First-principles data

Crystal & Symmetry & Case & Theory & Remark & Result & measured \\
\hline
ZrV$_2$N$_3$ & P$\bar{3}$m1 & - & GGA-PBEsol & - & N(E) within ~0.2 eV of E$_F$ 0.681 states/eV per atom & - \\
Pb$_2$ZnS$_2$Se & I$\bar{4}$m2 & fixed Cd$_2$ZnS$_2$Se cell & GGA-PBEsol & - & N(E) within ~0.2 eV of E$_F$ 0.158 states/eV per atom & - \\
half-Heusler NiMnSb & - & - & GGA-PBE & - & N(E) within ~0.2 eV of E$_F$ 0.254 states/eV per atom; avg. Fermi velocity v$_F$ 7.875 10⁵ m/s; near-E$_F$ spin polarization 94.44 %; largest local spin magnetic moment μ$_{spin}$ 3.687 μB & ordered moment = 3.85 μB (half-Heusler, for Mn, spin moment only, XMCD sum rules) \\
Ru2Ni2CuAl5 & P2/m & - & rev-vdW-DF2 & - & N(E) within ~0.2 eV of E$_F$ 0.352 states/eV per atom & - \\
HfSnP$_2$Br$_2$ & Pm & - & GGA-PBEsol & - & N(E) within ~0.2 eV of E$_F$ 0.314 states/eV per atom & - \\
Ag$_2$B & P4$_2$/mnm & - & PBE+D3(BJ) & - & N(E) within ~0.2 eV of E$_F$ 0.370 states/eV per atom & - \\
Zr$_3$Mo$_2$N$_5$ & R$\bar{3}$m & pressure: 2 GPa & GGA-PBE & - & N(E) within ~0.2 eV of E$_F$ 0.480 states/eV per atom & - \\
PtCoGeSi & Pmn2$_1$ & - & revPBE & - & N(E) within ~0.2 eV of E$_F$ 0.256 states/eV per atom & - \\
SrNbO$_3$ & Cmcm & pressure: 5 GPa & RPBE & - & N(E) within ~0.2 eV of E$_F$ 0.338 states/eV per atom & - \\
CuAl4 & I4/mmm & - & GGA-PBE & - & N(E) within ~0.2 eV of E$_F$ 0.344 states/eV per atom & - \\
TiTa & P4/mmm & - & TPSS & - & N(E) within ~0.2 eV of E$_F$ 1.533 states/eV per atom; avg. Fermi velocity v$_F$ 3.540 10⁵ m/s & - \\
ZrNbMo2Si4 & Pmmm & - & GGA-PBE & - & N(E) within ~0.2 eV of E$_F$ 0.563 states/eV per atom & - \\
FeNiGe$_2$ & Pmc2$_1$ & biaxial ε$_∥$ = -2.25%, (001) plane & GGA-PBEsol & - & N(E) within ~0.2 eV of E$_F$ 0.735 states/eV per atom; near-E$_F$ spin polarization -54.26 %; largest local spin magnetic moment μ$_{spin}$ 1.374 μB & - \\
PtAl$_4$ & Ccce & fixed CoAl$_4$ cell & GGA-PBEsol & - & N(E) within ~0.2 eV of E$_F$ 0.409 states/eV per atom & - \\
HfMoO$_4$ & Cmmm & - & GGA-PBEsol & - & N(E) within ~0.2 eV of E$_F$ 0.330 states/eV per atom; near-E$_F$ spin polarization 98.30 %; largest local spin magnetic moment μ$_{spin}$ 1.693 μB & - \\
TaNbB$_2$ & Amm2 & [001], [100] shear strain component = +0.75% & GGA-PBEsol & - & N(E) within ~0.2 eV of E$_F$ 0.222 states/eV per atom; avg. Fermi velocity v$_F$ 6.091 10⁵ m/s; E$_{strained}$ − E$_{unstrained}$ 0.414 meV per atom; τ$_{shear}$ 1.579 GPa & - \\
Zn & P6/mmm & - & SCAN & - & N(E) within ~0.2 eV of E$_F$ 0.261 states/eV per atom; avg. Fermi velocity v$_F$ 12.17 10⁵ m/s & - \\
W2Nb3 & Fmmm & +2% biaxial strain in the (001) plane & GGA-PBEsol & - & N(E) within ~0.2 eV of E$_F$ 0.769 states/eV per atom; E$_{strained}$ − E$_{unstrained}$ 11.45 meV per atom; mean in-plane normal stress in the tension-positive convention 5.558 GPa & - \\
Mo & - & +2.4% strain along [111], no Poisson relaxation & PW91 & - & N(E) within ~0.2 eV of E$_F$ 0.631 states/eV per atom; avg. Fermi velocity v$_F$ 7.946 10⁵ m/s & - \\
NbTeSe & - & sheet & GGA-PBEsol & - & N(E) within ~0.2 eV of E$_F$ 0.723 states/eV per atom & - \\
Ti$_3$VC$_2$N$_2$ & Cm & biaxial ε$_∥$ = -1.2%, (001) plane & PW91 & - & N(E) within ~0.2 eV of E$_F$ 0.433 states/eV per atom; E$_{strained}$ − E$_{unstrained}$ 5.363 meV per atom; mean in-plane normal stress in the tension-positive convention -7.597 GPa & - \\
Ti$_6$BSnSi & P$\bar{6}$ & - & GGA-PBEsol & - & N(E) within ~0.2 eV of E$_F$ 0.613 states/eV per atom & - \\
In$_3$La & P4/mmm & fixed Li$_3$La cell & GGA-PBEsol & doubtful & N(E) within ~0.2 eV of E$_F$ 0.668 states/eV per atom; avg. Fermi velocity v$_F$ 5.271 10⁵ m/s & - \\
Sc$_6$CoTe$_2$ & P$\bar{6}$2m & -1.5% strain along [0001], no Poisson relaxation & LDA & - & N(E) within ~0.2 eV of E$_F$ 1.246 states/eV per atom & - \\